First-principles data

vdW-DF run on InAlO3 (R3m) finished: direction-averaged hole mass mh (harmonic mean) = 2.574 m₀
r2SCAN meta-GGA run on Ti3ZrO8 (P-4m2) (remark: doubtful) finished: direction-averaged hole mass mh (harmonic mean) = 1.215 m₀
GGA-PBEsol run on Li4TeO5 (P-1), -4.5% biaxial strain in the (010) plane, other dimensions held finished: direction-averaged hole mass mh (harmonic mean) = 1.814 m₀, strain-induced change in total energy = 30.89 meV per atom, half-trace of the in-plane stress tensor (compression negative) = -12.73 GPa
PBE+D3 run on CdInAlO4 (R3m), -1% uniaxial strain along [0001] (remark: doubtful: the differences between the cells may be largely numerical noise or rounding) finished: direction-averaged hole mass mh (harmonic mean) = 3.069 m₀
PBE+D3(BJ) run on HfTiBr5Cl3 (P1), +3% biaxial strain in the (001) plane, other dimensions held (remark: doubtful) finished: direction-averaged hole mass mh (harmonic mean) = 1.810 m₀
GGA-PBE run on selenium (Se) (P3_121) finished: direction-averaged hole mass mh (harmonic mean) = 0.223 m₀ [experimental value: hole mass 1.4 m_e (trigonal, density-of-states)]
revTPSS run on LaSc3B4O12 (R32), on the lattice of LaFe3B4O12 finished: direction-averaged hole mass mh (harmonic mean) = 1.349 m₀
GGA-PBE run on LuAlP2 (P3m1) finished: direction-averaged hole mass mh (harmonic mean) = 1.539 m₀
GGA-PBEsol run on Ga2AlN3 (Imm2), +1% uniaxial strain along [010] finished: direction-averaged hole mass mh (harmonic mean) = 0.525 m₀, strain-induced change in total energy = 0.957 meV per atom, uniaxial stress (tension positive) = 2.802 GPa
r2SCAN meta-GGA run on InSc3N4 (Pmm2), +1% biaxial strain in the (001) plane (remark: doubtful) finished: direction-averaged hole mass mh (harmonic mean) = 0.726 m₀
GGA-PBEsol run on YSc2In2N5 (R-3m), +2% uniaxial strain along [1-100] finished: direction-averaged hole mass mh (harmonic mean) = 0.598 m₀, strain-induced change in total energy = 4.408 meV per atom, uniaxial stress (tension positive) = 5.712 GPa
GGA-PBE run on alpha-NaH2N (Fddd), +4.5% uniaxial strain along [001] (remark: doubtful) finished: direction-averaged hole mass mh (harmonic mean) = 2.895 m₀
rev-vdW-DF2 run on h-boron nitride, at 1 GPa (remark: doubtful) finished: direction-averaged hole mass mh (harmonic mean) = 0.926 m₀
GLLB-SC run on SiMoN2H4 (Amm2) finished: direction-averaged hole mass mh (harmonic mean) = 1.070 m₀
WC run on Si5GeP8 (Cc) (remark: doubtful) finished: direction-averaged hole mass mh (harmonic mean) = 1.710 m₀
rev-vdW-DF2 run on SnGe3Se4 (Pm), -2% uniaxial strain along [100] (remark: doubtful) finished: direction-averaged hole mass mh (harmonic mean) = 0.373 m₀
GFN1-xTB (tight binding) run on GeSi2N4 (Pm), +3% uniaxial strain along [100], other dimensions held finished: direction-averaged hole mass mh (harmonic mean) = 1.989 m₀, strain-induced change in total energy = 7.685 meV per atom, uniaxial stress (tension positive) = 7.018 GPa
r2SCAN meta-GGA run on InAgTi2O6 (I-42m) finished: direction-averaged hole mass mh (harmonic mean) = 2.148 m₀
GGA-PBEsol run on KScAg4O4 (I-4m2), at 20 GPa (remark: doubtful) finished: direction-averaged hole mass mh (harmonic mean) = 0.373 m₀
DFT-LDA run on Sb2SSeTe (R3m), +0.75% biaxial strain in the (0001) plane finished: direction-averaged hole mass mh (harmonic mean) = 0.187 m₀
DFT-LDA run on Sr2ScTaO6 (P4/mmm), +1.8% shear strain between [110] and [001] (remark: doubtful) finished: direction-averaged hole mass mh (harmonic mean) = 1.380 m₀
DFT-LDA run on Sc2In2GaN5 (R3m) (remark: doubtful) finished: direction-averaged hole mass mh (harmonic mean) = 0.445 m₀
GGA-PBE run on ScYAlN3 (I4mm) finished: direction-averaged hole mass mh (harmonic mean) = 0.410 m₀
GGA-PBEsol run on LaGaAlSb3 (P3m1) (remark: doubtful: the gap is so narrow that the bands may be inverted) finished: direction-averaged hole mass mh (harmonic mean) = 0.170 m₀